Calculated properties

rutile titanium dioxide [P4₂/mnm], substitutional Cu impurity at the Ti site, charge 0, spin 3/2, about C1 symmetry, nucleus: Ti with 6 O at 1.88 to 2.10 Å, 3.49 Å from the atom with the most spin
functional: HSE06
remark: not checked against measurements; a lower, rearranged state exists
⁴⁷Ti quadrupolar coupling constant: -17.6 MHz
asymmetry of the EFG tensor: 0.19

beta-silicon nitride, substitutional Au impurity at the Si site, q = -3, Au relaxed off-site, no electron–phonon scattering, defect density 1e20 cm⁻³
functional: HSE06 (partly with r2SCAN force constants) + T-matrix and Boltzmann transport
remark: the same calculation in r2SCAN missed its lab check on dopants that give free carriers; the defect's scattering is probably a little low; this method makes the pure crystal's conductivity far too high
mean defect-induced phonon scattering rate at 2 THz: 190 ns⁻¹
mean defect-induced phonon scattering rate at 3 THz: 250 ns⁻¹
mean defect-induced phonon scattering rate at 4 THz: 76 ns⁻¹
mean defect-induced phonon scattering rate at 6 THz: 210 ns⁻¹
mean defect-induced phonon scattering rate at 8 THz: 240 ns⁻¹
mean defect-induced phonon scattering rate at 12 THz: 210 ns⁻¹

Sr3Al2Ge2 [Immm], r2SCAN structure, axes a < b < c
functional: r2SCAN
ρλ along the a axis at constant λ: 25.3 ×10⁻¹⁶ Ω m²
ρλ along the b axis at constant λ: 38.4 ×10⁻¹⁶ Ω m²
ρ₀λ product along c (constant mean free path approximation): 465 ×10⁻¹⁶ Ω m²
resistivity scaling figure of merit ρλ (constant-λ approximation, from orientation-averaged σ): 44.3 ×10⁻¹⁶ Ω m²

HfF₄ on θ = 0.25 ML O (hcp hollows, 2×2) on Ru(0001), 0.99 intact molecules per nm²
functional: r2SCAN+rVV10
d_min(F_ads-Ru_surf): 2.36 angstrom
d_min(Hf_ads-O_surf): 2.17 angstrom
maximum change in Hf–F bond length upon adsorption: 0.143 angstrom

elementary step NH₂* → NH* + H* on NH-precovered Rh(111) (6.0 NH/nm²), periodic surface cell of 1.01 square nanometres
functional: harmonic transition-state theory on RPBE//rev-vdW-DF2
decadic logarithm of the forward rate coefficient in s⁻¹ at 200 °C: 0.8
decadic logarithm of the forward rate coefficient in s⁻¹ at 300 °C: 3.0
decadic logarithm of the forward rate coefficient in s⁻¹ at 400 °C: 4.6
lg(k_rev/s⁻¹) at 300 °C, site-normalised, unit coverages: 3.0

wurtzite aluminum nitride [P6₃mc], substitutional W impurity at the Al site, ground-state structure at each charge state q
functional: DD-r2SCAN
remark: not checked against measurements
double donor level (2+/+) above Ev: 2.62 eV
∂(ε(+2/+1) − E_VBM)/∂P: 0 meV/GPa
d(EC − ET)/dp, +2/+1 level: 44 meV/GPa

amorphous InGaZnO₄, O atom (bonded to 2 In, 1 Ga and 1 Zn; 2.80 Å from the defect) at interstitial H (charge -1; as H on metal; nearest metals In at 1.9 Å, In at 1.9 Å, Ga at 2.8 Å, Ga at 2.8 Å and Zn at 3.2 Å)
functional: LAK on r2SCAN geometries
remark: such values missed their lab check; a learned potential made the glass; usually not the lowest form at this charge; includes a lasting rearrangement of the glass
C_Q(¹⁷O): -2.14 MHz

clean NiSi(010) (Pnma setting, b the shortest axis), S atom (bonded to 2 C, and to Si of the surface) of intact adsorbed thiophene, adsorption density 0.89 nm⁻²
functional: RPBE ΔSCF on r2SCAN+rVV10 geometries
remark: not checked against measurements; the thin slab distorts; the surface is metastable, as it has a lower form
core-level S 2p3/2 binding-energy shift (relative to S bonded to 2 C in gaseous thiophene, after adding the adsorbate-free surface's work function): -1.63 eV

amorphous In-Zn oxide (In:Zn = 1:5), Zn atom (bonded to 4 O; 3.28 Å from the defect) at an O vacancy holding one H (charge -1; as H on metal; the missing O was bonded to 4 Zn; nearest metals Zn at 1.8 Å, Zn at 1.9 Å, Zn at 2.1 Å, Zn at 2.7 Å and Zn at 3.1 Å)
functional: r2SCAN
remark: such values missed their lab check; a learned potential made the glass; it may ionize in a larger cell; metals trap two of the electrons, and in HSE06 such forms are almost never as stable as charge +1
QCC C_Q for Zn-67: -18.1 MHz
asymmetry ηQ of the quadrupole coupling tensor: 0.73

hydroxylated α-Al₂O₃(0001) (15.3 bridging OH/nm²), Cl atom (bonded to Al; accepting 2 H bonds from O) of intact adsorbed AlMe2Cl, adsorption density 0.73 nm⁻²
functional: PBEsol ΔSCF on r2SCAN+rVV10 geometries
remark: not checked against measurements
core-level Cl 2p3/2 binding-energy shift (relative to Cl bonded to Al in gaseous AlMe2Cl): -2.57 eV

CH3NC(CH3)NCH2 adsorbed on Al/Ni-terminated NiAl(110)
functional: detailed balance with unit sticking on optB88-vdW//rev-vdW-DF2
remark: the same calculation in rev-vdW-DF2 missed its lab check on binding energies
log10 of the thermal desorption rate constant k_des in s⁻¹ at 200 °C: -5.8
log10 of the thermal desorption rate constant k_des in s⁻¹ at 300 °C: -1.5
log10 of the thermal desorption rate constant k_des in s⁻¹ at 400 °C: 1.5

CH3C(CH3)O adsorbed on Si-terminated C49-TiSi2(021) (axes a < c < b)
functional: r2SCAN+rVV10//rev-vdW-DF2
remark: the same calculation in rev-vdW-DF2 missed its lab check on binding energies; the surface itself rearranges
ΔG_ads (harmonic approximation, 200 °C, 10 Pa): -0.12 eV
ΔG_ads (harmonic approximation, 300 °C, 10 Pa): 0.17 eV
ΔG_ads (harmonic approximation, 400 °C, 10 Pa): 0.46 eV

180° wall with an (010) wall plane in the polar o-phase (Pca2_1) of HfO₂, wall model: tetragonal pattern reversed, polar layers in register (local Pbca symmetry), ε_biaxial = +2% across the polar axis
functional: HSE06 on r2SCAN+rVV10 geometries
remark: not checked against measurements
theoretical bandgap (of a single domain, on the supercell's k-mesh): 6.11 eV
theoretical bandgap (with the walls, on the supercell's k-mesh): 5.96 eV
ΔE_VBM relative to a single domain: -0.01 eV
conduction band offset relative to a single domain: -0.15 eV

hydroxylated m-ZrO₂(-111) with 4.5 × 10¹⁴ bridging OH/cm², reaction O-H* + HfCpCl3 → O-HfCl3* + CpH (HfCpCl3 = trichloro(cyclopentadienyl)hafnium), surface cell area 1.33 nm², p = 10 Pa
functional: transition-state theory on rev-vdW-DF2//r2SCAN+rVV10
remark: this method missed its lab check on sticking probabilities; a higher saddle may lie on the way; includes a rearrangement of the surface
log10 of the net rate per site in s⁻¹ at 150 °C, for this reaction in the absence of competing ones: 3.3
log10 of the net rate per site in s⁻¹ at 250 °C, for this reaction in the absence of competing ones: 4.1
log10 of the net rate per site in s⁻¹ at 350 °C, for this reaction in the absence of competing ones: 4.1
log10 of the net rate per site in s⁻¹ at 450 °C, for this reaction in the absence of competing ones: 4.0

Ge(100)-(2×1), with one OH and one H on each dimer, and every OH on the same side of the row, Hf atom (in Cl3Hf; bonded to 3 Cl, and to 2 O of the surface) of the adsorbed product of the step O-H* + HfCl4 → O-HfCl3* + HCl, coverage 0.78 per nm²
functional: HSE06 ΔSCF on r2SCAN+rVV10 geometries
remark: its lab check passed, but had no case like this; its calibration, in a metal, may not carry over; the product may have lower forms; less sure, as electrons probably drifted into a level that the hole pulls down; less sure for a transition metal in a compound
Hf 4f7/2 binding energy (referenced to the vacuum level of the adsorbate-free surface, calibrated to one measured line): 21.41 eV

gaseous Re(O)Me, name: methyloxorhenium
functional: PBE0-D3(BJ)//ωB97X-D3(BJ)
remark: the singlet is spin-contaminated, so the true gap is probably about twice this
Eel(S = 0) − Eel(S = 1): 0.28 eV